Simulation summary

We ran r2SCAN+rVV10 on Ca₄P₂BrI (R3̄m, No. 166) and found that its electron effective mass m* is 0.45 m₀.
We ran SevenNet-l3i5 (machine-learned potential) on divanadium carbide (P3̄m1, No. 164) and found that its incompressibility is 208 GPa.
When BeZn₂Se₂Te (P3m1, No. 156) (ε_biax = +2.25% in the (101̄0) plane, all other strains zero) is calculated with DD-r2SCANH, the theoretical min. direct gap is 1.634 eV.
When SrCaCuO₂F₂ (Cmcm, No. 63) is calculated with DFT (PBEsol), the incompressibility is 106 GPa.
We ran LDA (VWN) on Mn₃Al₂Sn (Cmmm, No. 65) and found that its average DOS within approximately ±0.2 eV of the Fermi level is 0.620 states/eV per atom, its spin polarisation near the Fermi level is -44.82 % and its maximum spin magnetic moment on a single atom is 2.244 μB.
We ran hybrid DFT (HSE06) on Pd₂CuIn (P4/mmm, No. 123) (ε_biax = +2% in the (110) plane, all other strains zero) and found that its average DOS within approximately ±0.2 eV of the Fermi level is 0.168 states/eV per atom.
When Cu2PbS2Te (Imm2) is calculated with MACE-MPA-0 (machine-learned potential) (remark: doubtful: it relaxed to a cell whose proportions differ from the given one's by over 8%), the incompressibility is 49 GPa.
When Ag2CdGeS4 (I-42m) is calculated with DFT (PBEsol), the V/N is 22 A^3/atom.
We ran DFT-LDA on CoCu₂ (P3̄m1, No. 164) ((0001) in-plane biaxial strain of -3%) and found that its average DOS within approximately ±0.2 eV of the Fermi level is 0.810 states/eV per atom, its mean Fermi velocity ⟨vF⟩ is 3.726 10⁵ m/s, its spin polarisation near the Fermi level is -45.88 %, its maximum spin magnetic moment on a single atom is 1.310 μB, its magneto-crystalline anisotropy energy per atom (positive values indicate an easy axis) is 0.012 meV atom⁻¹ and its magnetocrystalline anisotropy energy density (positive for an easy axis) is 0.180 MJ/m³.
When LiHfRhSn (F4̄3m, No. 216) is calculated with hybrid DFT (HSE06), the theoretical min. direct gap is 2.359 eV and the mh* (harmonic average over directions) is 0.517 m₀.
When ScMnGa (P4/nmm) is calculated with SevenNet-l3i5 (machine-learned potential) (remark: without LO-TO splitting), the highest Γ-point phonon frequency is 261 cm⁻¹.
We ran DFT (PBEsol) on Pd3Ag2Sn (Cmmm) and found that its incompressibility is 152 GPa.